First-principles data

formula & space group & system & method & mean outward shift of the defect site's first shell of neighbours [Å] & largest shift of a host atom [Å] \\
\hline
In$_2$AlSb$_2$As & P3m1 & neutral arsenic antisite on the indium site (next to 4 Sb), 24-site supercell & PBEsol & -0.009 & 0.029 \\